Calculated properties

Ba2LaBiO6 in C2/m; r²SCAN+D3(BJ)-ATM; energy of formation -2.64 eV/atom
Rb2PbZn2S4 in C2/m; r²SCAN; energy of formation -1.07 eV/atom